Au on Ru's site in amorphous Ru37Ta37N26, mean over sites; RPBE on r2SCAN geometries (remark: not checked against measurements; a learned potential made the glass; only 2 sites gave a value); substitutional formation energy referenced to bulk Au and bulk Ru 0.65 eV
cyclo[C(CH2CH3)CH2CH2CH2CH](ads) on NiSi(111), Ni/Si-terminated; RPBE//rev-vdW-DF2 (remark: the same calculation in rev-vdW-DF2 missed its lab check); chemisorption or physisorption energy (negative if bound) -0.22 eV; formation energy referenced to gas-phase CH4 and H2 6.58 eV
amorphous In-Zn oxide (In:Zn = 1:1), O atom (bonded to 2 In and 2 Zn; to 3 In and 1 Zn without the defect; 2.50 Å from the defect) at an O vacancy (charge 0; the missing O was bonded to 2 In and 1 Zn; nearest metals Zn at 1.7 Å, In at 1.7 Å, In at 2.1 Å, In at 3.2 Å and In at 3.4 Å); r2SCAN (remark: such values missed their lab check; a learned potential made the glass); ¹⁷O quadrupolar coupling constant C_Q 2.70 MHz; quadrupolar asymmetry 0.37
the third transition state in the aqueous cleavage of the Si-Ge bond of Si(GeH3)(OH)2-GeH3 (a cluster model of SiGe) by OH⁻ with N(CH3)4⁺, 3 further explicit waters, etchant at 1 mol/L, its parts already together, associative path; at this point: H transfer; ωB97M-V/SMD//B3LYP-D4; IAO-derived charge of the silicon center 1.58 e; intrinsic atomic orbital (IAO) charge of the departing germanium -0.11 e
thermal ALD of IrSi on Si-terminated IrSi(011) (axes b < a < c) from Ir(C2H4)2Cp, then SiCl4, then H2, doses: 10 Pa for 2 s then 100 Pa for 10 s then 100 Pa for 10 s, with 5 s purges; a mean-field microkinetic model on r2SCAN+rVV10//rev-vdW-DF2 (worse than guessing on published processes) (remark: this model missed its lab check; growth from the precursor alone may be false; the model has no sink for the precursor's carbon, so any that stays limits growth; no growth of IrSi; that may be false, as this functional puts deposition too far uphill); net Ir deposition per ALD cycle at 200 °C 0.00 atoms/nm²; net Si deposition per ALD cycle at 200 °C 0.00 atoms/nm²
amorphous In-Ga-Zn oxide (In:Ga:Zn = 3:1:2), In atom (bonded to 4 O at 2.03 to 2.07 Å), defect-free, quenched sample 3; r2SCAN with semicore states (remark: such values missed their lab check, which had only other elements; a learned potential made the glass); ¹¹⁵In quadrupolar coupling constant C_Q -144 MHz
a-SiO2 slab with 4.1 surface OH per nm², reaction O-H* + Hf(NMe2)4 → O-Hf(NMe2)3* + HNMe2 (Hf(NMe2)4 = tetrakis(dimethylamido)hafnium) at a full inhibitor layer of dichlorodimethylsilane (bound by SiMe2Cl2 + H* → SiC2H6Cl* + HCl; 2.8 per nm²), less one molecule per cell,, lateral cell area 1.45 nm², under 10 Pa of gas; transition-state theory on ωB97M-V//r2SCAN+rVV10 (remark: not checked against measurements; one patch of a glass that a learned potential made; the slab has a lower form; with estimated vibrations); E_a,des of the gaseous product at 250 °C (Arrhenius) 0.64 eV; log10 k_des (k_des in s⁻¹) for the gaseous product at 250 °C 10.6
polar orthorhombic (Pca21) ZrO2 with Al on 3.12% of the cation sites and F on 1.56% of the anion sites, stress-free, one quasi-random Zr31AlO63F cell, uniform polarization reversal with the polar and spacer layers swapping roles; HSE06 on r2SCAN+rVV10 geometries (remark: the band's highest image may be no saddle; another path to the same state is lower); calculated E_gap (at the transition state) 6.05 eV
N replacing O near the interface of an amorphous Al2O3 layer on amorphous InGaZnO4, a-InGaZnO4 side of interface 1, d = 2.5 Å; HISS (remark: one site in one model; a metastable level in HSE06; the glass itself may hold the carrier; includes a wider rearrangement of the stack; the same calculation in HSE06 missed its lab check); thermodynamic transition level ε(+1/0) relative to the valence band maximum of amorphous InGaZnO4 2.58 eV
regular Si-N bond near the interface of Si3N4 on the polar faces of GaN, 1.1 Å into the amorphous Si3N4 from interface 2, the N face, (000-1), of GaN against Si3N4, total charge 0, reaction: Si-N + HF → Si-F + H-N; HISS (remark: one path at one site in one model; the bonds that change differ from those named; may include a change elsewhere in the stack; not checked against measurements); initial-state energy relative to the isolated neutral site and gas-phase HF -0.38 eV; ΔE_TS vs. neutral site + HF(g) 2.46 eV; energy of the reaction-path end point relative to the neutral site and HF at infinite separation -1.01 eV
gaseous H2CS, name: thioformaldehyde; B2GP-PLYP-D3(BJ)//ωB97X-D3(BJ); vertical ionisation energy (VIE) 9.28 eV; adiabatic ionization energy 9.24 eV
amorphous Ga2O3 (a-Ga2O3), O atom (bonded to 3 Ga; 2.70 Å from the defect) at interstitial H (charge -1; as a hydroxyl; nearest metals Ga at 2.4 Å, Ga at 2.7 Å, Ga at 3.6 Å, Ga at 3.7 Å and Ga at 3.7 Å); r2SCAN (remark: not checked against measurements; a learned potential made the glass; metals trap two of the electrons, and in HSE06 such forms are almost never as stable as charge +1; without the cell's charged background, about 0.2 eV higher per unit of positive charge; with the core hole its sign may differ); initial-state O 1s core-level binding energy shift relative to the O average in the defect-free film 0.06 eV; O 1s BE shift (initial state only, same atom, defective minus pristine) 0.12 eV
bare W(110), surface W atom (bonded to 10 W, and to 3 O of the adsorbate; 0.1 Å below the adsorbate-free surface's top heavy atom) beside intact adsorbed RuO4, coverage 0.88 per nm²; PBEsol ΔSCF on r2SCAN+rVV10 geometries (remark: its lab check passed, but had no case like this; partly dissociated, with a bond stretched by over 18%; at best metastable, as a reacted form is lower); Fermi-referenced W 4f7/2 XPS binding energy calibrated to a single measured peak 31.68 eV; E_B(W 4f7/2) − E_B(substrate W 4f7/2) 0.29 eV
hexagonal BaSe3Zr, r²SCAN geometry; LAK + Boltzmann transport with a constant relaxation time (remark: the same calculation in r2SCAN missed its lab check on Hall coefficients for a constant mean free path; without dispersion, so weakly bound layers or chains may lie too far apart; its Fermi surface is small, so slight doping could change this greatly; it has a gap, or nearly one, in some functional, so may be no metal; the mean Hall coefficient's sign depends on the scattering that is assumed; may not be converged); low-field Hall coefficient R_0 for H ∥ a at T = 295 K -8390 ×10⁻¹⁰ m³/C; low-field ordinary Hall coefficient R_H at 295 K for B ∥ c -9590 ×10⁻¹⁰ m³/C; orientationally averaged weak-field ordinary Hall coefficient at 295 K -8790 ×10⁻¹⁰ m³/C
pristine Ru(0001), surface Ru atom (bonded to 9 Ru, and to C of the adsorbate; 0.1 Å above the adsorbate-free surface's top heavy atom) beside the adsorbed product of the step Me* → CH2* + H* (earlier: Me is adsorbed alone), coverage 0.99 × 10¹⁴ cm⁻²; PBEsol ΔSCF on r2SCAN+rVV10 geometries (remark: the product may have lower forms); Fermi-referenced Ru 3d5/2 XPS binding energy calibrated to a single measured peak 279.77 eV; E_B(Ru 3d5/2) − E_B(substrate Ru 3d5/2) -0.22 eV
Si(100)-(2×1), with one H on each dimer atom, Si atom (in SiH3; bonded to 3 H, and to Si of the surface) of the adsorbed product of the step Si-H* + SiH3(NiPr2) → Si-SiH3* + HNiPr2, coverage 0.85 per nm²; r2SCAN ΔSCF on r2SCAN+rVV10 geometries (remark: its lab check passed, but had no case like this; the product may have lower forms); Si 2p3/2 binding energy (referenced to the vacuum level of the adsorbate-free surface, calibrated to one measured line) 104.80 eV; E_B(Si 2p3/2) − E_B(substrate Si 2p3/2) 0.95 eV; Si 2p3/2 core-level shift excluding final-state screening, relative to the same line of the substrate -0.22 eV; final-state contribution to the Si 2p3/2 core-level shift relative to the substrate peak 1.17 eV